With DFT-LDA, we obtain for In₃Sc₆CdMg₂ [C2/m] (biaxially strained by +2.4% in the (100) plane) a calculated band gap of 0.00 eV. Calculations on AuPO4 [I-4] with DFT (r2SCAN) yield a calculated band gap of 1.91 eV. With HSEsol, we obtain for AlPtO₄ [Cmmm] a calculated band gap of 0.00 eV. Calculations on ZnMg₃O₄ [P-43m] (at 8 GPa) with DD-r2SCANH yield a calculated band gap of 6.29 eV. Calculations on Al₅PtTaTi [Pmm2] with WC yield a calculated band gap of 0.00 eV. With hybrid DFT (HSE06), we obtain for Mo₆Ta [R-3m] (biaxially strained by -2% in the (0001) plane) a calculated band gap of 0.00 eV. With DFT (r2SCAN), we obtain for Ba2CuAgO8 [P1] a calculated band gap of 0.97 eV. Calculations on GaNi₂ [I4/mcm] (at 8 GPa) with DFT (r2SCAN) yield a calculated band gap of 0.00 eV. With r2SCAN+rVV10, we obtain for Al3N2As [P63mc] (on the lattice of Ga3N2As) a calculated band gap of 0.00 eV. Calculations on YHgO6I [P312] (on the lattice of AcHgO6I) with B1WC yield a calculated band gap of 2.34 eV. With hybrid DFT (HSE06), we obtain for Cd₃HgSe₂Te₂ [Cmm2] a calculated band gap of 0.94 eV. With PBEsol0, we obtain for NbAlO₄ [P2₁/c] a calculated band gap of 3.95 eV.